DFT results

Formula	Space group	System	Theory	Work function [eV]
W₂CoPt	I4/mmm	(100)-oriented surface, 5.6 Å thick	DFT (r2SCAN)	4.58
TiNbNi	Ima2	(010)-oriented surface, 6.1 Å thick	DFT-PBEsol	3.65
TaW₄Mo	P2₁/m	(010)-oriented surface, 8.9 Å thick	optB88-vdW	4.94
In2GaTe3	I4/mmm	(110) surface, 6.1 Å film	DFT-PBEsol	4.41